We ran r²SCAN on monoclinic Ag2 F7 Pd1 [C2/c, monoclinic] and found that its mean Bader basin volume (Ag) is 19.9 Å³, its mean Bader basin volume (Pd) is 10.7 Å³ and its mean Bader basin volume (F) is 14.1 Å³.
We ran r²SCAN on hexagonal Ag1 Sn1 Zr1 [P6$_{3}$mc, hexagonal] and found that its mean Bader basin volume (Zr) is 17.0 Å³, its mean Bader basin volume (Ag) is 20.6 Å³ and its mean Bader basin volume (Sn) is 24.6 Å³.
When monoclinic I8 K2 Pb3 [C2/m, monoclinic] is calculated with r²SCAN+rVV10, the mean Bader basin volume (K) is 23.0 Å³, the mean Bader basin volume (Pb) is 26.8 Å³ and the mean Bader basin volume (I) is 54.4 Å³.
When LiB2N2H11 [P21/c] is calculated with r²SCAN+rVV10, the mean Bader basin volume (Li) is 3.4 Å³, the mean Bader basin volume (B) is 3.0 Å³, the mean Bader basin volume (N) is 15.4 Å³ and the mean Bader basin volume (H) is 7.3 Å³.
We ran r²SCAN on orthorhombic Au4 Ga1 Zn8 [Pmm2, orthorhombic] and found that its mean Bader basin volume (Au) is 21.7 Å³, its mean Bader basin volume (Zn) is 14.2 Å³ and its mean Bader basin volume (Ga) is 16.5 Å³.
When Sc11Pt4Ga9 [Cmmm] is calculated with r²SCAN, the mean Bader basin volume (Sc) is 11.6 Å³, the mean Bader basin volume (Pt) is 25.2 Å³ and the mean Bader basin volume (Ga) is 24.0 Å³.
We ran r²SCAN on BaBi(CO3)2 [C2/c] and found that its mean Bader basin volume (Ba) is 22.9 Å³, its mean Bader basin volume (Bi) is 26.0 Å³, its mean Bader basin volume (C) is 3.2 Å³ and its mean Bader basin volume (O) is 15.6 Å³.
When orthorhombic Pd4 Sc3 Si6 Y2 [Immm, orthorhombic] is calculated with r²SCAN, the mean Bader basin volume (Y) is 14.0 Å³, the mean Bader basin volume (Sc) is 11.7 Å³, the mean Bader basin volume (Pd) is 21.1 Å³ and the mean Bader basin volume (Si) is 19.4 Å³.